DFT results

1. dehydrated a-SiO2 (strained, exposed Si sites, 1.4 free OH nm⁻²), N atom (in C9H17N2Zr; bonded to 2 C and Zr; N-C 1.44 to 1.45 Å, N-Zr 2.05 Å) of reacted ZrCp(NMe2)3 (split into C9H17N2Zr (on O) and C2H6N (on Si)), θ = 0.69 nm⁻²: r2SCAN ΔSCF on r2SCAN+rVV10 geometries (remark: not checked against measurements; one small patch, and a learned potential made the glass; the surface is metastable, as it has a lower form; other products may be lower) core-level N 1s binding-energy shift (relative to N bonded to 2 C and Zr in gaseous ZrCp(NMe2)3, a mean over 3 such atoms) 0.11 eV, initial-state part of the N 1s shift (relative to N bonded to 2 C and Zr in gaseous ZrCp(NMe2)3, a mean over 3 such atoms) 0.65 eV, final-state (screening) part of the N 1s shift (relative to N bonded to 2 C and Zr in gaseous ZrCp(NMe2)3, a mean over 3 such atoms) -0.54 eV